Calculated properties

near-interface Ge dangling bond with two Si and one Ge back-bonds at SiO<sub>2</sub> on strain-relaxed Si<sub>0.25</sub>Ge<sub>0.75</sub>(001), 1.4 Å into the Si0.25Ge0.75 from interface 1, total charge 0, reaction: Ge• + NH3 → Ge-NH2 + H by HISS (remark: one path at one site in one model; the bonds that change differ from those named; the released atom ends up bonded, not free; an end point may not be fully relaxed; the path dips below its start; not checked against measurements) → energy change from the isolated neutral dangling bond and gaseous NH<sub>3</sub> to the initial state 0.36 eV